Simulation summary

According to ωB97M-V/SMD//B3LYP-D4 with 12 explicit outer waters, aqueous-phase [Mg(NH3)(H2O)5]2+ (oct., spin mult. 1) has a summed IAO partial charge of the outer waters of 0.46 e. At the ωB97M-V/SMD//B3LYP-D4 with 12 explicit outer waters level, aqueous [TaO(C4H5O4)(OH)2(H2O)2] (octahedral, singlet, ligand bound by 1 carboxyl O, protonated at carboxyl O; ligand, in any protonation state: succinate) shows a summed IAO partial charge of the outer waters of 0.18 e. According to ωB97M-V/SMD//B3LYP-D4 with 12 explicit outer waters, [MnCl4]2- (solvent: water) (tetrahedral, sextet) has a summed IAO partial charge of the outer waters of -0.41 e. According to ωB97M-V/SMD//B3LYP-D4 with 12 explicit outer waters, [Hg(C3H4N2)(OH)(H2O)2]⁺(aq) (seesaw, singlet, ligand bound by 1 ring N, protonated at ring N; ligand, in any protonation state: pyrazole) (remark: a structure keeps a stray imaginary mode) has a summed IAO partial charge of the outer waters of 0.15 e. At the ωB97M-V/SMD//B3LYP-D4 with 12 explicit outer waters level, aqueous [Co(NH3)5(H2O)]³⁺ (octahedral, singlet) shows a summed IAO partial charge of the outer waters of 0.47 e. According to ωB97M-V/SMD//B3LYP-D4 with 12 explicit outer waters, [CaCl(H2O)6]⁺(aq) (pentagonal bipyramidal, S = 0) has a summed IAO partial charge of the outer waters of 0.26 e. According to ωB97M-V/SMD//B3LYP-D4 with 12 explicit outer waters, [Co(SO3)(H2O)5](aq) (octahedral, quartet, ligand bound by 1 O; ligand, in any protonation state: sulfite) has a summed IAO partial charge of the outer waters of -0.04 e. At the ωB97M-V/SMD//B3LYP-D4 with 12 explicit outer waters level, [Cu(P2O7)(H2O)3]2- (solvent: water) (square pyramidal, doublet, ligand bound by 2 phosphoryl O; ligand, in any protonation state: pyrophosphate) shows a summed IAO partial charge of the outer waters of -0.53 e. According to ωB97M-V/SMD//B3LYP-D4 with 12 explicit outer waters, aqueous-phase [Au(NO3)(H2O)3]2+ (square planar, singlet, ligand bound by 1 O; ligand, in any protonation state: nitrate) has a summed IAO partial charge of the outer waters of 0.84 e. At the ωB97M-V/SMD//B3LYP-D4 with 12 explicit outer waters level, aqueous-phase [RuBr(H2O)5]2+ (octahedral coordination, spin doublet) shows a summed IAO partial charge of the outer waters of 0.81 e. At the ωB97M-V/SMD//B3LYP-D4 with 12 explicit outer waters level, aqueous [In(C5H10NO2S)(H2O)4]²⁺ (pentagonal bipyramidal, singlet, ligand bound by 1 amine N, 1 carboxyl O and 1 thioether S; ligand, in any protonation state: L-methioninate) shows a summed IAO partial charge of the outer waters of 0.54 e. At the ωB97M-V/SMD//B3LYP-D4 with 12 explicit outer waters level, aqueous [TeCl5]⁻ (square pyramidal, singlet) shows a summed IAO partial charge of the outer waters of -0.15 e. At the ωB97M-V/SMD//B3LYP-D4 with 12 explicit outer waters level, the aqueous species MoF2(OH)3(H2O)⁻ (spin-1 octahedral complex) shows a summed IAO partial charge of the outer waters of -0.27 e. According to ωB97M-V/SMD//B3LYP-D4 with 12 explicit outer waters, aqueous [RuF2(H2O)4]⁺ (octahedral, doublet) has a summed IAO partial charge of the outer waters of 0.50 e. According to ωB97M-V/SMD//B3LYP-D4 with 12 explicit outer waters, the aqueous species Pb(C6H5O7)(H2O)2⁻ (roughly square pyramidal, singlet, ligand bound by 1 alcohol OH and 2 carboxyl O, protonated at coordinated alcohol O; ligand, in any protonation state: citrate) has a summed IAO partial charge of the outer waters of -0.32 e. At the ωB97M-V/SMD//B3LYP-D4 with 12 explicit outer waters level, aqueous-phase [Fe(NH3)3(OH)(H2O)2]2+ (octahedrally coordinated, sextet spin state) shows a summed IAO partial charge of the outer waters of 0.28 e. At the ωB97M-V/SMD//B3LYP-D4 with 12 explicit outer waters level, aqueous-phase [Zn(NH2OH)(H2O)5]2+ (octahedral, singlet, ligand bound by 1 amine N, protonated at O on N; ligand, in any protonation state: hydroxylamine) shows a summed IAO partial charge of the outer waters of 0.47 e. At the ωB97M-V/SMD//B3LYP-D4 with 12 explicit outer waters level, aqueous [Zn(C2H8N2)(H2O)4]²⁺ (octahedral, singlet, ligand bound by 2 amine N; ligand, in any protonation state: ethylenediamine) shows a summed IAO partial charge of the outer waters of 0.43 e. According to ωB97M-V/SMD//B3LYP-D4 with 12 explicit outer waters, [Fe(C6H5O7)(H2O)3](aq) (octahedral, sextet, ligand bound by 1 alcohol O and 2 carboxyl O, protonated at carboxyl O; ligand, in any protonation state: citrate) has a summed IAO partial charge of the outer waters of 0.10 e. According to ωB97M-V/SMD//B3LYP-D4 with 12 explicit outer waters, [Co(C6H5O)(H2O)5]⁺(aq) (octahedral, quartet, ligand bound by 1 phenolic O; ligand, in any protonation state: phenolate) has a summed IAO partial charge of the outer waters of 0.19 e. At the ωB97M-V/SMD//B3LYP-D4 with 12 explicit outer waters level, aqueous [BOF3]²⁻ (tetrahedral, singlet) shows a summed IAO partial charge of the outer waters of -0.49 e. At the ωB97M-V/SMD//B3LYP-D4 with 12 explicit outer waters level, [WO2(C6H5O)(OH)(H2O)2](aq) (octahedral, singlet, ligand bound by 1 phenolic O; ligand, in any protonation state: phenolate) shows a summed IAO partial charge of the outer waters of 0.18 e. According to ωB97M-V/SMD//B3LYP-D4 with 12 explicit outer waters, aqueous [TaOCl2(OH)3]²⁻ (octahedral, singlet) has a summed IAO partial charge of the outer waters of -0.42 e. According to ωB97M-V/SMD//B3LYP-D4 with 12 explicit outer waters, aqueous [B(C2H3O2)(OH)3]⁻ (tetrahedral, singlet, ligand bound by 1 carboxyl O; ligand, in any protonation state: acetate) has a summed IAO partial charge of the outer waters of -0.26 e.